When Sc on Si's site next to interstitial F in 4H-SiC (space group P63mc) (in its lowest form at each charge) is calculated with DD-r²SCAN (remark: not checked against measurements), the minimum principal component of the elastic dipole tensor for q = 0 (positive = expansive) is 24.9 eV, the intermediate principal elastic dipole component, charge 0 (sign convention: positive = expansive) is 25.1 eV and the maximum eigenvalue of the elastic dipole tensor Pij for q = 0 (positive = expansive) is 36.4 eV.

We ran optB88-vdW//rev-vdW-DF2 on the reaction Ni(EtCp)2* → Ni(cyclo[C(CHCH3)CHCHCHCH])(EtCp)* + H* on Ni/Si-terminated NiSi(111) precovered with 5.2 Cl per nm² (periodic surface cell of 1.54 square nanometres) (remark: the same calculation in rev-vdW-DF2 missed its lab check on clean surfaces' barriers; the layer rearranges into a higher form than its reference, and a lower one may exist; the search may have missed a lower arrangement of the layer; any barrier to entering the layer is left out) and found that its transition-state energy referenced to the vapor-phase reactant is -0.75 eV.